We ran DFT-HSE06 on Tl2MgSiTe4 (100) [#121] (d_slab = 8.3 Å) and found that its IP is 5.92 eV.